Within r2SCAN + spin-orbit coupling, cubic Mn2TiGa in Fm-3m, cubic is found to have a mL(Mn) with spins along the a direction of 0.005 μ_B and a mL(Ti) with spins along the a direction of -0.014 μ_B.
Within r²SCAN, tetragonal PdPt9Sn2 in P4/mmm, tetragonal is found to have a computed band gap Eg of 0.00 eV.
MnPt9Sn2 in P4/mmm was studied in r²SCAN, where its μ_0M_s equals 0.32 T and its electron spin polarisation at εF equals 7 %.
Within r²SCAN, tetragonal Sc12ZnAl3 in P4/mmm, tetragonal is found to have an average atomic basin volume of scandium from Bader analysis of 15.9 Å^3, an average atomic basin volume of zinc from Bader analysis of 34.2 Å^3 and an average atomic basin volume of aluminum from Bader analysis of 36.7 Å^3.
tetragonal SrPbZn2F8 in I-4, tetragonal was studied in r2SCAN shifted to the HSE06 gap + spin-orbit coupling, where its static index of refraction (electronic only) equals 1.59, its electronic dielectric constant equals 2.51, its refractive index at 589 nm equals 1.60, its long-wavelength refractive-index anisotropy equals 0.002, its birefringence at 589 nm equals 0.003 and its Abbe no. equals 49.
orthorhombic HfTaW in Imma, orthorhombic was studied in r²SCAN, where its modulus of the tantalum nuclear quadrupole coupling e²Qq/h equals 582 MHz, its highest Ta NQR frequency equals 123 MHz, its EFG Vzz (W) equals 5.76 ×10²¹ V/m² and its EFG asymmetry parameter η at the W site equals 0.50.
Within r²SCAN, monoclinic Hf3Cu4Ga2 in C2/m, monoclinic is found to have a formation energy per atom of -0.32 eV atom⁻¹.
Within r²SCAN, tetragonal Pd2ZnAl3 in P4/mmm, tetragonal is found to have a reflectivity for light of wavelength 450 nm of 67 %, a reflectivity for light of wavelength 550 nm of 66 %, a reflectivity for light of wavelength 633 nm of 64 % and a reflectivity for light of wavelength 650 nm of 63 %.
Fe2Al in I4/mmm was studied in r²SCAN, where its nearest-neighbour Fe–Fe distance equals 2.46 Å and its minimum Fe–Al interatomic distance equals 2.57 Å.
Within r²SCAN, Fe5Co6Si in Immm is found to have an iron 3d density of states at the Fermi energy per eV per iron atom of 0.31, a cobalt 3d density of states at the Fermi energy per eV per cobalt atom of 0.14 and a silicon 3p density of states at the Fermi energy per eV per silicon atom of 0.23.
Within r2SCAN+rVV10, monoclinic K2HoBiS4 in P2/m, monoclinic is found to have an electron density-of-states effective mass of 0.66 m₀, a conduction band effective density of states Nc at 300 K of 1.4e+19 cm⁻³, an energy difference between the first and second conduction bands of 0.37 eV, a hole effective mass mh* of 1.1 m₀, a hole DOS effective mass of 2.1 m₀ and an effective valence band density of states (300 K) of 7.6e+19 cm⁻³.
monoclinic Rb3TlNp2Se6 in C2/m, monoclinic was studied in r2SCAN+rVV10 shifted to the HSE06 gap, where its refractive index at 589 nm at 32° to the c axis equals 2.40, its refractive index nb at 589 nm equals 2.49 and its refractive index at 589 nm in a direction 48° from the a axis equals 2.65.
monoclinic Hf3Au2Al4 in C2/m, monoclinic was studied in r²SCAN, where its hafnium 5d density of states at the Fermi energy per eV per hafnium atom equals 0.82, its gold 5d density of states at the Fermi energy per eV per gold atom equals 0.12 and its aluminum 3p density of states at the Fermi energy per eV per aluminum atom equals 0.16.
Within r²SCAN, orthorhombic Ti6Pd5Pt in Immm, orthorhombic is found to have a resistivity–mean free path product along the worst axis of 11.7 ×10⁻¹⁶ Ω m².
Within r²SCAN, monoclinic Na2Ti6O13 in C2/m, monoclinic is found to have a band-gap shift per unit pressure of 19.6 meV/GPa, a computed slope of Eg versus the natural logarithm of volume of -2.39 eV, a computed V(∂Eg^dir/∂V) of -2.33 eV and a K of 122 GPa.
Within r2SCAN+rVV10, cubic Bi2MnS4 in Fd-3m, cubic is found to have a separation of the two highest valence bands in the VBM spin channel of 0.00 eV.
Within r2SCAN+U, monoclinic Na3GaCr2O6 in C2/m, monoclinic is found to have a separation of the two highest valence bands in the VBM spin channel of 0.01 eV.
rhombohedral SrYMg2Au4 in R-3m, rhombohedral was studied in r²SCAN, where its Re(ε) at 633 nm equals -8.2 and its imaginary part of the relative permittivity at 633 nm equals 11.
TiV2C in Cmcm was studied in r²SCAN, where its shear modulus equals 123 GPa, its Young modulus equals 313 GPa, its Poisson ratio equals 0.27, its volumetric mass density equals 5.87 g cm⁻³, its K equals 225 GPa and its A^U equals 0.29.
orthorhombic Y2Fe5B4 in Fmmm, orthorhombic was studied in r²SCAN, where its m(Y) equals -0.08 μ_B.
CuMn3Cr8S16 in R3m was studied in r²SCAN, where its Cu 3d electron count per atom (filled states) equals 9.6, its Cu 3d-band center vs. EF (occupied states) equals -1.92 eV, its Mn 3d electron count per atom (filled states) equals 5.2, its Mn 3d-band center vs. EF (occupied states) equals -3.23 eV, its Cr 3d electron count per atom (filled states) equals 4.7 and its Cr 3d-band center vs. EF (occupied states) equals -2.39 eV.
Na3Tl3CrO8 in R-3m was studied in r²SCAN, where its computed smallest direct gap equals 0.28 eV and its computed fundamental gap including spin–orbit effects equals 0.28 eV.
tetragonal TiTa2 in P42/mnm, tetragonal was studied in r²SCAN, where its mean Bader charge on titanium atoms equals 0.83 e and its mean Bader charge on tantalum atoms equals -0.41 e.
trigonal Ba3MgSb2O9 in P-3m1, trigonal was studied in r²SCAN, where its energy above the hull (EAH) equals 7 meV/atom, its cohesive energy Ec equals 5.09 eV atom⁻¹, its volumetric mass density equals 6.68 g cm⁻³ and its formation energy per atom including spin-orbit coupling equals -2.521 eV atom⁻¹.